First-principles data

At the DFT (PBEsol) level, the neutral point defect Sr_i in rhombohedral Sr3MoO6 (R-3) (40-atom cell, from the pure elements) shows a formation energy of 0.61 eV.

According to SevenNet-0 (machine-learned potential), the neutral point defect Va_N in cubic Zn4P6N12Se (I-43m) (46-atom cell, from the pure elements) has a formation energy of 3.13 eV.

According to BEEF-vdW, a neutral Ag-on-Pd antisite (site 5 of 5) in Pd12Ag3Cu (P4/mmm) (32-atom cell, from the pure elements) (remark: doubtful: it includes the strain energy of another functional's geometry) has a formation energy of 0.04 eV.

According to r²SCAN+SOC, a neutral Mg vacancy (8-fold site) in Mg10LaPd2 (P-1) (26-atom cell, from the pure elements) (remark: doubtful: it includes the strain energy of another functional's geometry) has a formation energy of 0.85 eV.

According to DFT (PBEsol), the neutral point defect O_i in orthorhombic Ti4MoSi3 (Cmmm) (32-atom cell, from the pure elements) has a formation energy of -3.51 eV.

According to r²SCAN+SOC, the neutral point defect C_i in tetragonal TiTe (I4_1md) (36-atom cell, Ti-rich) has a formation energy of 2.01 eV.

At the PET-OMat-S (machine-learned potential) level, the neutral point defect Va_Zn (site 1 of 2) in tetragonal Hf5CuZn4 (P4/mmm) (40-atom cell, from the pure elements) shows a formation energy of 1.54 eV.

According to DFT (r2SCAN), the neutral point defect H_i in trigonal Ba2Rh (P-3m1) (27-atom cell, Ba-rich) has a formation energy of -0.89 eV.